When a Mo atom (bonded to 6 F) of intact adsorbed MoF6 on fluorinated monoclinic HfO2(-111), with 18.3 F per nm² (coverage 0.76 per nm²) is calculated with PBEsol ΔSCF on r2SCAN+rVV10 geometries (remark: not checked against measurements; the surface is metastable, as it has a lower form; a bond of the surface opens; less sure, as electrons probably drifted into a level that the hole pulls down; less sure for a transition metal in a compound), the core-level Mo 3d5/2 binding-energy shift (relative to Mo bonded to 6 F in gaseous MoF6) is -1.17 eV.

We ran PBEsol ΔSCF on r2SCAN+rVV10 geometries on a Mo atom (bonded to O and 4 Cl, and to O of the surface) of intact adsorbed MoOCl4 on surface-hydroxylated anatase TiO2(001) (4.7 OH_t/nm²) (adsorption density 0.78 nm⁻²) (remark: not checked against measurements; the real surface's full reconstruction is left out; less sure, as electrons probably drifted into a level that the hole pulls down; less sure for a transition metal in a compound) and found that its core-level Mo 3d5/2 binding-energy shift (relative to Mo bonded to O and 4 Cl in gaseous MoOCl4) is -1.38 eV.